formula  space group  case  method  result
CaRuO₄  No. 141  biaxially strained by -3% in the (001) plane, cell otherwise fixed  r²SCAN  mean nearest-neighbour (NN) spacing 1.849 Å; minimum first-shell coordination distance d_min of Ru 1.761 Å; d_max from Ru to its first coordination shell 1.761 Å
Nb₃TaVN₅  No. 8  biaxially strained by +2% in the (001) plane, cell otherwise fixed  r²SCAN  mean nearest-neighbour (NN) spacing 2.186 Å; minimum first-shell coordination distance d_min of Nb 2.127 Å; d_max from Nb to its first coordination shell 2.259 Å
cubic Laves phase uranium dialuminide  -  uniaxial [001] strain of +3%, laterally clamped  PBEsol  mean nearest-neighbour (NN) spacing 2.849 Å; minimum first-shell coordination distance d_min of Al 2.691 Å; d_max from Al to its first coordination shell 2.731 Å
TaPd₆Al  No. 123  uniaxial [001] strain of +2%, laterally clamped  r²SCAN  mean nearest-neighbour (NN) spacing 2.765 Å; minimum first-shell coordination distance d_min of Ta 2.765 Å; d_max from Ta to its first coordination shell 2.772 Å